formula & case & functional & remark & result \\
\hline
isolated F⁰–Pb⁰ atom pair & lowest electronic state found, head-on collision, by centre-of-mass energy & scalar-relativistic ωB97M-V & not checked against measurements & classical turning point at 300 eV 0.745 angstrom; classical turning point at 1000 eV 0.524 angstrom; classical turning point at 3000 eV 0.3551 angstrom \\
tetragonal (P4mm) BaTiO3(001) sandwiched between short-circuited Fe(001) electrodes & 17 cation planes thick, ending in TiO2, bcc Fe strained to fit the film, abrupt single-domain model & PBEsol with a finer k-mesh on r2SCAN+rVV10 geometries & the same calculation in HSE06 missed its lab check; carriers spilled into the film in r2SCAN+rVV10, so barriers and fields reflect a pinned band edge, not the interface & conduction-band offset from the electrode Fermi level (P away from the interface) 0.09 eV; electron barrier height for polarization directed toward the interface -0.14 eV; hole Schottky barrier height with polarization pointing away from the interface 1.73 eV; p-type SBH (polarization into the interface) 1.96 eV \\
gaseous ZrI3⁻ & anion of: zirconium triiodide & ωB97M-V//ωB97X-D3(BJ) & a ground state's spin is unsure & ground-state multiplicity 3 \\
gas-phase reaction AlF → Al + F & - & RPBE//PBE0-D3(BJ) & not checked against measurements & enthalpy change for the reaction at 298 K 650.9 kJ/mol \\